Calculations on one Ne atom on defective freestanding ML 1H-MoSe2 (single Se vacancy in the top plane) with HSE06-D3(BJ) on r²SCAN+rVV10 geometries (remark: r2SCAN+rVV10 missed its lab check on the few such cases measured; new bonds form within the sheet) yield an energy relative to the free gas (in its well within the opening) of 1.84 eV.
With r²SCAN+rVV10, we obtain for a single Ar atom on a pristine freestanding 1H-WSe2 monolayer (remark: r2SCAN+rVV10 missed its lab check on the few such cases measured; bonds of the sheet break open; new bonds form within the sheet) an energy relative to the free gas (at the transition state for passing through) of 10.09 eV and an energy relative to the free gas (in its well within the opening) of 10.05 eV.
With r²SCAN+rVV10, we obtain for one NH3 molecule on free-standing monolayer 1H-MoS2 with a vacancy of one Mo and all its six S neighbours (remark: r2SCAN+rVV10 missed its lab check on the few such cases measured; the empty opening is metastable; the gas bonds to the opening on its way, and may stay there; the molecule can also react with the sheet; only a gas that has settled in a well meets a barrier) an energy relative to the free gas (at the transition state for passing through) of -0.92 eV.